{"formula": "AlInO6Zn3", "sg": "R3m", "case": "at 7.5 GPa", "xc": "PET-OMat-S (machine-learned potential)", "volume per atom [Å³/atom]": 12}
{"formula": "CdMg4O5", "sg": "I-4m2", "case": "-2.4% biaxial strain in the (001) plane", "xc": "WC", "computed E_g (direct) [eV]": 1.730}